crystal, space group, system, method, remark, result, observed
PdZrSi, Pnma, "Pd hopping between interstitial positions, path: the easiest", r2SCAN on a learned potential's paths, -, activation energy for migration 0.98 eV, -
SnPO3F, P2_1/c, Sn self-interstitial (Sn_i), hybrid DFT (HSE06), -, trap level E_t − E_v (-/2-) 3.56 eV; trap depth E_c − E_t (-/2-) 0.89 eV, -
α-quartz SiO2, -, Ge substitutional on Si neighboring a S substitutional on O (GeSi–SO), hybrid DFT (HSE06), Ge_Si–S_O(+3) may not be converged; the host may rearrange around Ge_Si–S_O(+3); S_O(+2) may not be converged; the host may rearrange around S_O(+2), pair binding energy (positive means attraction) for E_F at the VBM 1.34 eV, -
Ca2Co12P7, P-6, "(0001) surface, ending in CaCo6P3 over CaCo6P4 and, on the other side, ending in CaCo6P4 over CaCo6P3", DFT (r2SCAN), -, mean surface excess energy per unit area 1.99 J m⁻²; mean tensile surface stress averaged over in-plane directions 1.6 N/m, -
ZrTe3, P21/m, "(101) surface, ending in Te over Zr, Te, Te and Te", r2SCAN+rVV10, -, surface energy 0.38 J m⁻², -
C24H32CuN4O6, P-1, "(011) facet, top layer 2 H (out of C2H3), then O, H (out of 3 H), 2 H (out of 3 H), 2 H, C, N, C2H (out of C2H3) and 2 C, from the bulk band edges", r2SCAN+rVV10, -, valence band maximum below the vacuum level 4.66 eV, -
CuYBaTe2Se, Cmcm, Mg substitutional on Cu (MgCu), r2SCAN+rVV10 with HSE06 band edges, -, trap level E_t − E_v (+/0) 1.24 eV; trap depth E_c − E_t (+/0) 0.03 eV, -
Ag2CaO4, I4_1/a, "Cl substitutional on O (ClO), at the chemical potentials of the host's decomposition phases", r2SCAN with HSE06 band edges, further charges may be stable, formation energy (E_F = E_g/2) 1.43 eV, -
rhombohedral AlLaO3, -, Mg substitutional on Al neighboring a Si substitutional on Al (MgAl–SiAl), DFT (r2SCAN), -, lowest energy found relative to the nearest-neighbour configuration for defects 5.36 Å apart in charge state 0 0.15 eV; lowest energy found relative to the nearest-neighbour configuration for defects 5.37 Å apart in charge state 0 0.15 eV, -
cubic diamond (C), -, W interstitial (W_i), r2SCAN with HSE06 band edges, -, no. of unpaired e⁻ (charge +2) 0.00; no. of unpaired e⁻ (charge 0) 0.00; no. of unpaired e⁻ (charge -1) 1; no. of unpaired e⁻ (charge -2) 0.00, -
cubic Y2O3, Ia-3, Si substitutional on Y neighboring a vacancy on the O sublattice (SiY–VO), hybrid DFT (HSE06), some electrons of Si_Y(-2) may be the host's own, pair binding energy (positive means attraction) for Si_Y^2- + V_O^- -> (Si_Y–V_O)^3- 1.58 eV, -
AlGa4CuTe8, P-42m, "(101) facet, top layer 2 Te, then 2 Ga", r2SCAN+rVV10, -, mean in-plane tensile surface stress 0.1 N/m, -
CeMnSi2, Cmcm, "(150) surface, ending in Mn over 2 Si", DFT (r2SCAN), -, surface energy 1.14 J m⁻², -
Zr4Fe4Si7, I4/mmm, "(210) surface, ending in ZrSi2 over Si", DFT (r2SCAN), -, mean in-plane tensile surface stress 1.0 N/m, -
P4ON6, Pnnm, Cl on O's site, hybrid DFT (HSE06), -, trap level E_t − E_v (+/0) 2.77 eV; trap depth E_c − E_t (+/0) 3.24 eV; trap level E_t − E_v (0/-) 2.81 eV; trap depth E_c − E_t (0/-) 3.21 eV, -
B2 CoSi, -, "(110) facet, top layer CoSi, then CoSi", DFT (r2SCAN), -, work function Φ 4.86 eV, CoSi (P213): work function 4.87 eV (polycrystal)